{"formula": "TiV2O4", "sg": "P-3m1", "xc": "r2SCAN+U", "shear modulus [GPa]": 44, "Young's modulus [GPa]": 115}
{"formula": "Bi2RuO5", "sg": "C2/c", "xc": "r2SCAN+rVV10", "largest atomic moment [μB]": 1.02, "magnetisation [T]": 0.00, "lead of parallel spins over the best other order [meV per magnetic atom]": -7}
{"formula": "MnFeCo2Al3", "sg": "I4mm", "case": "(001) surface", "xc": "DFT-r2SCAN", "surface energy [J/m2]": 1.89}
{"formula": "HgWI6", "sg": "P-1", "xc": "r2SCAN+rVV10", "density [g/cm³]": 6.07, "energy above competing phases [meV/atom]": 23, "cohesive energy [eV/atom]": 2.42}
{"formula": "Y6TiF22", "sg": "P-1", "xc": "r2SCAN+rVV10", "density [g/cm³]": 4.43, "energy above competing phases [meV/atom]": 45, "cohesive energy [eV/atom]": 6.09}
{"formula": "KAg5Te3", "sg": "P42/mnm", "xc": "r2SCAN+rVV10", "bulk modulus [GPa]": 35}
{"formula": "La2YSe", "sg": "P4/nmm", "xc": "DFT-r2SCAN", "shear modulus [GPa]": 26.5, "Young's modulus [GPa]": 65}
{"formula": "Fe3Ga4Al3", "sg": "Im-3m", "xc": "DFT-r2SCAN", "formation energy [eV/atom]": 0.02}
{"formula": "ZnMoS4", "sg": "I-4", "xc": "DFT-r2SCAN", "shear modulus [GPa]": 12, "Young's modulus [GPa]": 30}
{"formula": "Ba5Mo3Tc2O15", "sg": "R-3m", "case": "double counting: following, bands: r2scan, kelvin: 600", "xc": "r2SCAN+DMFT at 600 K", "magnetic ions' share of the states at the poorer edge of the gap by DMFT, taken as 0 if there is no gap or a wide band sets it [%]": 0.00}
{"formula": "Ti3Ag2Ge3", "sg": "C2/m", "xc": "DFT-r2SCAN", "theoretical band gap [eV]": 0.00}
{"formula": "SrMg2O3", "sg": "Pmmn", "xc": "r2SCAN+rVV10", "volume [Å³/atom]": 12.5}